Calculated properties

According to r2SCAN+rVV10, AgSrSb$_{2}$ (P4/nmm) has a colour CIELAB (L*) of 73, a colour CIELAB (a*) of 13, a colour CIELAB (b*) of 32 and a colour CIELAB (C*) of 35.
According to r2SCAN, Ga$_{2}$Ni$_{9}$V (P4/mmm) has a colour CIELAB (L*) of 86, a colour CIELAB (a*) of -1, a colour CIELAB (b*) of 3 and a colour CIELAB (C*) of 3.
According to r2SCAN, GaZn$_{5}$Rh$_{6}$ (Cmmm) has a colour CIELAB (L*) of 75, a colour CIELAB (a*) of -2, a colour CIELAB (b*) of -3 and a colour CIELAB (C*) of 3.
According to r2SCAN, Zr4InC2 (R-3m) has a colour CIELAB (L*) of 73, a colour CIELAB (a*) of 5, a colour CIELAB (b*) of 2 and a colour CIELAB (C*) of 6.